DFT results

| Formula | Symmetry | System | Functional | Result |
|---|---|---|---|---|
| Zn₂WO₄ | C2/c | (001) face, thickness t = 10.8 Å | r2SCAN meta-GGA | mean nearest-neighbor separation 1.856 angstrom; film thickness measured between the outermost atomic centers 10.71 angstrom; minimum nearest-neighbour distance 1.713 angstrom |
| TiMoC | - | (11-20) film, thickness ~8 Å, Zr replacing the outermost Ti atoms | DFT (PBEsol) | mean nearest-neighbor separation 2.056 angstrom; separation of the outermost nuclei along the surface normal 6.550 angstrom; nearest-neighbor distance between a substituted site and the rest of the film 2.149 angstrom |
| LiTl2GaF6 | P-3m1 | (11-20) surface, 5.9 Å film | HSE06 hybrid DFT | mean nearest-neighbor separation 2.042 angstrom; film thickness measured between the outermost atomic centers 5.136 angstrom; minimum nearest-neighbour distance 1.856 angstrom |
| WRh₃ | P6₃/mmc | (101̄1) face, thickness t = 6.4 Å | r2SCAN meta-GGA | mean nearest-neighbor separation 2.510 angstrom; film thickness measured between the outermost atomic centers 5.692 angstrom; minimum nearest-neighbour distance 2.444 angstrom |
| BaCaZnIn | F4̄3m | (110) face, thickness t = 11.1 Å | DFT (PBEsol) | mean nearest-neighbor separation 3.202 angstrom; film thickness measured between the outermost atomic centers 9.094 angstrom; minimum nearest-neighbour distance 3.134 angstrom |
| Zr₅NbC₅ | C2/m | (100) face, thickness t = 4.9 Å | r2SCAN meta-GGA | mean nearest-neighbor separation 2.222 angstrom; film thickness measured between the outermost atomic centers 3.459 angstrom; minimum nearest-neighbour distance 2.202 angstrom |
| TiRh₂Al | I4/mmm | (100) face, thickness t = 6.2 Å | r2SCAN meta-GGA | mean nearest-neighbor separation 2.586 angstrom; film thickness measured between the outermost atomic centers 4.364 angstrom; minimum nearest-neighbour distance 2.544 angstrom |
| TaNb₂W₂Si₁₀ | Fmmm | (001) face, thickness t = 11.4 Å | r2SCAN meta-GGA | mean nearest-neighbor separation 2.579 angstrom; film thickness measured between the outermost atomic centers 9.293 angstrom; minimum nearest-neighbour distance 2.516 angstrom |
| MoMnFeGa | F-43m | (110) surface, 4.1 Å film | DFT (PBEsol) | mean nearest-neighbor separation 2.417 angstrom; film thickness measured between the outermost atomic centers 2.635 angstrom; minimum nearest-neighbour distance 2.378 angstrom |
| BaMgAg | Pnma | (001) face, thickness t = 13.5 Å | r2SCAN meta-GGA | mean nearest-neighbor separation 2.998 angstrom; film thickness measured between the outermost atomic centers 12.98 angstrom; minimum nearest-neighbour distance 2.753 angstrom |
| Ti₂PSe₂ | R3̄m | sheet, number of layers: 2 | r2SCAN+D3(BJ) | mean nearest-neighbor separation 2.502 angstrom; separation of the outermost nuclei along the surface normal 14.87 angstrom; mean spacing of neighbouring layers 8.926 angstrom |
| Ba₂Ag₆In | P3̄m1 | (101̄0) face, thickness t = 10.9 Å | r2SCAN meta-GGA | mean nearest-neighbor separation 2.927 angstrom; film thickness measured between the outermost atomic centers 9.555 angstrom; minimum nearest-neighbour distance 2.731 angstrom |
| Rb₂MgCl₂I₂ | I4/mmm | (100) face, thickness t = 7.6 Å | HSE06 hybrid DFT | mean nearest-neighbor separation 2.895 angstrom; film thickness measured between the outermost atomic centers 5.614 angstrom; minimum nearest-neighbour distance 2.440 angstrom |
| Cu₂I₃ | Cc | (010) face, thickness t = 18.4 Å | r2SCAN meta-GGA | mean nearest-neighbor separation 2.536 angstrom; film thickness measured between the outermost atomic centers 16.97 angstrom; minimum nearest-neighbour distance 2.474 angstrom |
| K₂PdS₂ | Pbam | (100) face, thickness t = 6.8 Å | HSE06 hybrid DFT | mean nearest-neighbor separation 2.672 angstrom; film thickness measured between the outermost atomic centers 4.304 angstrom; minimum nearest-neighbour distance 2.368 angstrom |
| MgYAuCu | - | (110) film, thickness ~7 Å, Ag replacing the outermost Au atoms | DFT (PBEsol) | mean nearest-neighbor separation 2.814 angstrom; separation of the outermost nuclei along the surface normal 4.827 angstrom; nearest-neighbor distance between a substituted site and the rest of the film 2.862 angstrom |
| ordered Sr₀.₂₅Ca₀.₇₅Cu | P3m1 | (112̄0) face, thickness t = 6.2 Å | r2SCAN meta-GGA | mean nearest-neighbor separation 2.690 angstrom; film thickness measured between the outermost atomic centers 4.341 angstrom; minimum nearest-neighbour distance 2.366 angstrom |
| TaWCo₄ | P3̄m1 | (101̄0) face, thickness t = 4.0 Å | DFT (PBEsol) | mean nearest-neighbor separation 2.362 angstrom; film thickness measured between the outermost atomic centers 2.726 angstrom; minimum nearest-neighbour distance 2.276 angstrom |
| V₂Ga | - | (110) film, thickness ~11 Å, Al replacing the outermost Ga atoms | DFT (PBEsol) | mean nearest-neighbor separation 2.506 angstrom; separation of the outermost nuclei along the surface normal 9.271 angstrom; nearest-neighbor distance between a substituted site and the rest of the film 2.663 angstrom |
| Fe2C | - | (010) film, about 10 Å thick, with Mn for the outermost Fe | DFT (PBEsol) | mean nearest-neighbor separation 1.891 angstrom; separation of the outermost nuclei along the surface normal 9.032 angstrom; nearest-neighbor distance between a substituted site and the rest of the film 2.023 angstrom |
| Pt₃Cu | R3̄m | (112̄0) face, thickness t = 6.8 Å | r2SCAN meta-GGA | mean nearest-neighbor separation 2.564 angstrom; film thickness measured between the outermost atomic centers 5.215 angstrom; minimum nearest-neighbour distance 2.511 angstrom |
| Bi₂InS₄Cl | C2/m | (010) face, thickness t = 7.8 Å | r2SCAN meta-GGA | mean nearest-neighbor separation 2.550 angstrom; film thickness measured between the outermost atomic centers 7.019 angstrom; minimum nearest-neighbour distance 2.430 angstrom |
| RuGeSi | P4/nmm | (001) face, thickness t = 21.5 Å | r2SCAN meta-GGA | mean nearest-neighbor separation 2.453 angstrom; film thickness measured between the outermost atomic centers 19.81 angstrom; minimum nearest-neighbour distance 2.375 angstrom |
| GeO₂ | - | (001) film, thickness ~10 Å, S replacing the outermost O atoms | DFT (PBEsol) | mean nearest-neighbor separation 1.841 angstrom; separation of the outermost nuclei along the surface normal 10.63 angstrom; nearest-neighbor distance between a substituted site and the rest of the film 2.202 angstrom |
| Mn₃Pt | Pm3̄m | (111) face, thickness t = 4.1 Å | DFT (PBEsol) | mean nearest-neighbor separation 2.317 angstrom; film thickness measured between the outermost atomic centers 2.052 angstrom; minimum nearest-neighbour distance 2.250 angstrom |
| Ti₃PdAl₂ | Cmmm | (100) face, thickness t = 3.8 Å | r2SCAN meta-GGA | mean nearest-neighbor separation 2.589 angstrom; film thickness measured between the outermost atomic centers 2.181 angstrom; minimum nearest-neighbour distance 2.525 angstrom |
| TaPtNiCu | I4̄m2 | (100) face, thickness t = 5.7 Å | r2SCAN meta-GGA | mean nearest-neighbor separation 2.582 angstrom; film thickness measured between the outermost atomic centers 3.858 angstrom; minimum nearest-neighbour distance 2.482 angstrom |
| Ag₄Cu | C2/c | (110) face, thickness t = 8.7 Å | r2SCAN meta-GGA | mean nearest-neighbor separation 2.709 angstrom; film thickness measured between the outermost atomic centers 7.887 angstrom; minimum nearest-neighbour distance 2.633 angstrom |
| AgCu8 | R-3 | (10-11) surface, 15.1 Å film | r2SCAN meta-GGA | mean nearest-neighbor separation 2.494 angstrom; film thickness measured between the outermost atomic centers 14.38 angstrom; minimum nearest-neighbour distance 2.391 angstrom |
| HfTi2VO8 | - | (001) film, about 10 Å thick (on the ordered crystal's own axes), with Se for the outermost O | DFT (PBEsol) | mean nearest-neighbor separation 1.977 angstrom; separation of the outermost nuclei along the surface normal 10.80 angstrom; nearest-neighbor distance between a substituted site and the rest of the film 2.542 angstrom |
| ordered MgSe₀.₈Te₀.₂ | I4̄m2 | (100) face, thickness t = 8.6 Å | HSE06 hybrid DFT | mean nearest-neighbor separation 2.546 angstrom; film thickness measured between the outermost atomic centers 6.920 angstrom; minimum nearest-neighbour distance 2.505 angstrom |
| CaZnP | C2/m | (110) face, thickness t = 14.9 Å | r2SCAN meta-GGA | mean nearest-neighbor separation 2.576 angstrom; film thickness measured between the outermost atomic centers 13.90 angstrom; minimum nearest-neighbour distance 2.336 angstrom |